DFT results

Q: What does GGA-PBE give for the point defect Zn_Ga (site 2 of 2) in monoclinic Ga₃Al₂As₅ (Cm, No. 8) (1 in 9) (remark: doubtful)?
A: The substitution energy E_sub is 0.7 eV.

Q: What does SevenNet-0 (machine-learned potential) give for the point defect Bi_Mo in hexagonal MoVS₄ (P6̄m2, No. 187) (1 in 4) (remark: doubtful: it includes the strain energy of another functional's geometry)?
A: The substitution energy E_sub is 4.8 eV.

Q: What does r2SCAN+D3(BJ)-ATM give for C substituting for N (next to 6 Zr) in Hf3Zr4N7 (P-1) (1 in 14) (remark: doubtful: it includes the strain energy of another functional's geometry)?
A: The substitution energy E_sub is 1.4 eV.

Task: estimate the GGA-PBEsol result for Zn substituting for In (site 2 of 2) in In2Ga3AlN6 (P3m1) (1 in 8).
Answer: substitution energy E_sub 0.6 eV

Task: estimate the GGA-PBEsol result for the point defect Pb_In in rhombohedral ScInGa₂O₆ (R3, No. 146) (1 in 4).
Answer: substitution energy E_sub 2.6 eV

Task: estimate the GGA-PBEsol result for Sn substituting for In in InP (I-4m2) (under +2% of biaxial strain in the (001) plane, 1 in 16) (remark: doubtful).
Answer: substitution energy E_sub 0.8 eV

Q: What does GGA-PBEsol give for the point defect Ga_Hg in tetragonal HgZn₄Te₅ (I4̄, No. 82) (1 in 4) (remark: doubtful)?
A: The substitution energy E_sub is 0.4 eV.

Task: estimate the LAK result for Sb substituting for Sn in Mg2SnSiN4 (I-4) (1 in 4) (remark: doubtful: it includes the strain energy of another functional's geometry).
Answer: substitution energy E_sub 2.4 eV

Q: What does PET-OMat-S (machine-learned potential) give for K substituting for Na in rock-salt NaF (Fm-3m) (1 in 16)?
A: The substitution energy E_sub is 0.5 eV.

Task: estimate the DFT-LDA result for the point defect S_N in trigonal NbW₂C₂N (P3m1, No. 156) (1 in 4).
Answer: substitution energy E_sub 2.2 eV

Task: estimate the PET-OMAD-S (machine-learned potential) result for V substituting for Re in ReMoO6 (P4/nmm) (1 in 4) (remark: doubtful: it relaxed to a cell whose proportions differ from the given one's by over 8%).
Answer: substitution energy E_sub -0.8 eV

Q: What does GGA-PBEsol give for the point defect Ga_Al in orthorhombic PbAl₂O₄ (Ama2, No. 40) (1 in 12)?
A: The substitution energy E_sub is 2.8 eV.